1. NdCuAg (No. 12): r²SCAN E_f -0.2 eV atom⁻¹
2. AlAsO3 (aluminum arsenite) (No. 148): r2SCAN+rVV10 E_f -2.3 eV atom⁻¹
3. TaW7 (No. 229): BEEF-vdW E_f -0.1 eV atom⁻¹
4. Y16Zn7CrS32 (P-43m): r2SCANh E_f -2.0 eV atom⁻¹